Crystal, Symmetry, Theory, Remark, Formation enthalpy [eV per atom], expt.
TaNbP2, Pc, PET-MAD-S 1.6+D3(BJ) (machine-learned potential), -, -1.10, -
TiB, Pnma, PBE, doubtful: it includes the strain energy of another functional's geometry, -0.82, formation enthalpy = -160 kJ/mol (298 K)
B2 TiZn, -, LDA, doubtful: it includes the strain energy of another functional's geometry, -0.22, -
vacancy-ordered double perovskite Cs2PbCl6, -, PBE, -, -1.40, -
K4Sb3, Cmcm, PET-MAD-S 1.6 (machine-learned potential), -, -0.58, -
HfZrNbN3, Imm2, PBEsol, doubtful: it includes the strain energy of another functional's geometry, -1.92, -
Sr2PbAl3Ge3H3, R3, LDA, -, -0.36, -
C49 TiSi2, Cmcm, PBEsol, -, -0.66, TiSi2 (Fddd): formation enthalpy = -42.9 kcal/mol (298 K)